{"compound": "ZrSn2Se6", "space_group": "No. 162", "method": "rVV10", "remark": "doubtful: it relaxed to a cell whose proportions differ from the given one's by over 8%", "electronic density of states near the Fermi level (within about 0.2 eV) [states/eV per atom]": 0.360, "modulus of rigidity (Hill average) [GPa]": 13.46, "E_VRH [GPa]": 35.69, "C11 [GPa]": 78.71, "C12 [GPa]": 29.64, "C13 [GPa]": 22.32}
{"compound": "Mn2IrCo2PdGa2", "space_group": "No. 115", "method": "PBEsol+DMFT", "largest local d moment surviving at long times in the paramagnet [μ_B]": 3.676, "largest unscreened (instantaneous) d-shell local moment [μ_B]": 3.817}
{"compound": "Ti2Ir6B", "space_group": "P4/mmm", "system": "Pd substituting for Ir (13-fold site), 1 in 24", "method": "r2SCAN meta-GGA", "lattice parameter a [Å]": 3.998, "c lattice constant [Å]": 7.792, "mean dopant–nearest-neighbour distance [Å]": 2.019, "change in average atomic volume [%]": 0.194}
{"compound": "BaMg2Sb2", "space_group": "No. 139", "method": "r2SCAN meta-GGA", "lattice parameter a [Å]": 4.574, "c lattice constant [Å]": 14.82}
{"compound": "Na3H2I", "space_group": "Immm", "method": "WC", "harmonic mean of the directional hole effective masses [m0]": 1.291}
{"compound": "ordered Ga0.2Al0.8N(001) surface", "space_group": "No. 71", "system": "7.2 Å film", "method": "HISS", "calculated Eg [eV]": 2.41}
{"compound": "ordered Hf0.5Zr0.5TiAs", "space_group": "No. 107", "system": "Ti_Zr^{0}, 30-atom cell, from the pure elements", "method": "r2SCAN+SOC", "remark": "doubtful: it includes the strain energy of another functional's geometry", "energy of formation [eV]": 0.65}
{"compound": "La2Rh3Ge", "space_group": "No. 166", "system": "La_Rh^{0}, 24-atom cell, from the pure elements", "method": "PET-OMat-S (machine-learned potential)", "energy of formation [eV]": 3.04}
{"compound": "FeCoNi4(110) surface", "space_group": "No. 25", "system": "6.0 Å film", "method": "SOGGA", "remark": "doubtful: it includes the strain energy of another functional's geometry", "surface energy per unit area [J m⁻²]": 2.51}
{"compound": "Sr2Zn4In3Ge", "space_group": "No. 21", "system": "Pb_In (4-fold site), 1 in 9", "method": "r2SCAN+SOC", "remark": "doubtful: it includes the strain energy of another functional's geometry", "substitutional energy [eV]": 0.21}
{"compound": "Sr2Rh4NiSb3", "space_group": "No. 115", "system": "Sr_Rh^{0} (site 3 of 3), 30-atom cell", "method": "HSEsol", "remark": "doubtful", "M_tot per cell [μ_B]": 1.376}
{"compound": "ordered Ta0.5Nb0.5WCo6", "space_group": "No. 25", "system": "V_W^{0} (site 2 of 2), 32-atom cell, from the pure elements", "method": "r2SCAN meta-GGA", "energy of formation [eV]": 3.02}